Calculations on the Ir(111)-supported Cu3Ga overlayer (applied strain −1%, 300 °C, 10000 Pa) with RPBE yield a lowest exchange energy Eex with the second layer of 0.83 eV and an activation energy for O + H of 1.15 eV.
With diode avalanche simulation with ionisation coefficients from HSE06-matched PBE bands and PBE phonons, we obtain for 1 µm of Al3GaAs4, doped to 1e15 cm⁻³ a breakdown voltage (BV) of 42.9 V.
With r²SCAN+rVV10, we obtain for the (0001) surface of Li2TiCl6 in P-31m a VBM depth below vacuum of 8.30 eV.
With DFT (PBE), we obtain for H3C–Si–NH–Si–H dimers at +0.5% strain a strain and steric energy of 0.30 eV per dimer and an ionization energy of 3.61 eV.